Computed values

compound	symmetry	case	method	remark	result
ZrCuSiAs	P4/nmm	-	r2SCAN meta-GGA	-	density of electronic states g(E) within roughly 0.2 eV on either side of the Fermi level 0.169 states/eV per atom
β-V$_{2}$N	-	neutral N vacancy defect (Va$_\text{N}$) (site 2 of 2), 27-atom cell, N-rich	DFT (PBEsol)	doubtful	formation energy 3.83 eV
Al4PAs2Sb	Pm	neutral As vacancy (site 2 of 2), 32-atom cell	DFT (PBE)	doubtful	cell spin magnetic moment 0.498 Bohr magnetons; largest atomic spin magnetic moment 0.032 Bohr magnetons
ScAlO$_{3}$	R3c	-	HSE03	-	calculated largest eigenvalue gap in the neighborhood of the Fermi level 6.314 eV; calculated HOMO-LUMO gap 6.314 eV